{"compound": "single Nb adatom on the Zr(0001) surface", "method": "PBEsol", "remark": "the same calculation in r2SCAN+rVV10 missed its lab check on barriers; probably depends on the cell's size", "Ea for exchange with a surface atom [eV]": 0.343}
{"compound": "a single Co adatom on Al(111) with Mn in a quarter of its top layer", "method": "PBEsol", "remark": "not checked against measurements; the adatom is metastable, as it's lower once it enters or rearranges the surface; the adatom is partly embedded, or the surface buckles under it; functionals disagree on its spin; the added element's arrangement is assumed", "Ea for exchange with a surface atom [eV]": 0.152}
{"compound": "single W atom adsorbed on a pseudomorphic Pd bilayer on Cu(100)", "method": "r²SCAN+rVV10", "remark": "not checked against measurements; a lower site may have been missed; the adatom is metastable, as it's lower once it enters or rearranges the surface; it may sink or react before it hops; the adatom is partly embedded, or the surface buckles under it; probably depends on the cell's size; the added element's arrangement is assumed", "Ea for exchange with a surface atom [eV]": 0.150}